compound & symmetry & case & functional & remark & result \\
\hline
BN & F-43m & O substituting for N complexed with C substituting for N, charge +1, spin 1/2, about C1 symmetry, nucleus: B with 3 N at 1.53 to 1.54 Å and 1 C at 1.72 Å, 1.72 Å from the atom with the most spin & HSE06 & - & e²qQ/h for ¹¹B 1.07 MHz; asymmetry parameter η 0.31; atomic spin population (Voronoi partitioning) 0.139 electrons; PAW-sphere s spin population of the atom 0.009 electrons; spin-up minus spin-down p occupation in the atom's PAW sphere 0.100 electrons \\
monoclinic ZrO2 & - & O-site vacancy complexed with Al substituting for Zr, charge 0, spin 1/2, on the O site with 3 Zr at a mean 2.09 Å, about C1 symmetry, nucleus: O with 3 Zr at 2.05 to 2.15 Å, 4.55 Å from the atom with the most spin & DD-PBE0 on HSE06 geometries & - & ¹⁷O Fermi contact term -6.01 MHz; anisotropic part b of the ¹⁷O hyperfine interaction (A∥ = a_iso + 2b) -3.55 MHz; ¹⁷O quadrupole coupling constant 1.86 MHz; atomic spin population (Voronoi partitioning) 0.048 electrons \\
bixbyite Y2O3 & - & Zr substituting for Y, charge 0, spin 1/2, on the Y site with 6 O at a mean 2.28 Å, about C3 symmetry, nucleus: Zr with 6 O at 2.17 to 2.25 Å, part of the defect and with the most spin & PBEsol on HSE06 geometries & hardly checked against measurements for such a metal; the orbital term is left out, and may be large; the isotropic part lacks core polarization & anisotropic component (A∥ − A_iso)/2 of the ⁹¹Zr hyperfine tensor -10.1 MHz \\
C & Fd-3m & monovacancy complexed with an Al substitutional, charge 0, spin 1/2, about Cs symmetry, nucleus: Al with 6 C at 1.98 to 2.06 Å, part of the defect, 2.06 Å from the atom with the most spin & PBEsol on HSE06 geometries & the isotropic part lacks core polarization & ²⁷Al isotropic hyperfine coupling constant -35.0 MHz; ²⁷Al dipolar hyperfine coupling b (A∥ = a_iso + 2b) 1.14 MHz \\
bare monoclinic HfO2(-111) & - & reaction SiH3(NiPr2) → SiH3* + NiPr2* (dissociative adsorption), calculated in a cell of 1.31 square nanometers & RPBE//r2SCAN+rVV10 & r2SCAN+rVV10 missed its lab check on barriers; a higher saddle may lie on the way & ΔE‡ relative to the adsorbed reactants -0.03 eV; transition-state energy relative to the separated reactants 0.93 eV; barrier ΔE‡ to the back reaction 0.07 eV; overall Ea (max. rise from any state to a later state) 0.96 eV \\
amorphous HfSiO4 & - & reaction Hf-O + H2S → Hf-SH + H-O of one molecule with one Hf-O bond, at one 2.09 Å bond picked for a low transition state, with the attacked Hf bonded to 6 O, and the leaving O to 3 Hf at angles of 97° and 151° to the bond, at the transition state & r2SCAN+rVV10 & a learned potential made the glass; other bonds change too; the attacked bond doesn't fully break & q_Bader(attacked Hf) 2.56 e; atoms-in-molecules (AIM) net charge of the leaving oxygen -1.29 e; Bader charge of the sulfur from the molecule -0.45 e; AIM charge on the hydrogen atom being transferred 0.40 e \\
clean (0001) facet of α-phase Al2O3 & - & ordered monolayer of the carboxylic acid C7H5F9O2 (R-COOH → RCOO* + H*, R = 1H,1H,2H,2H-perfluorohexyl, H* on a surface anion), molecular coverage 2.04 nm⁻², 2 per periodic cell & rev-vdW-DF2 & this kind of calculation missed its lab check; such changes were mostly too negative; includes a rearrangement of the surface; a surface atom has sunk, which raises the work function, and another form may be as low & coating-induced work function change Δφ from the vacuum level shift under flat-band conditions -0.31 eV \\
freestanding (101)-oriented tetragonal ZrO2 (P42/nmc) thin film with a thickness of 6 cation layers & - & Miller indices for a 3.6 × 3.6 × 5.2 Å cell, 1×2 supercell, unpassivated, 2 La_Zr + 1 V_O per 91 Å² cell, dopants in the surface cation layer & r2SCAN+rVV10 & not checked against measurements; the k-mesh can miss a band edge & ionization energy of the surface near the dopants 6.66 eV; ionization potential on the side away from the dopants 7.33 eV; electron affinity χ on the dopant side 2.15 eV; surface electron affinity on the side of the slab furthest from the dopant atoms 2.82 eV; computed band gap Eg (counting any surface states) 4.51 eV \\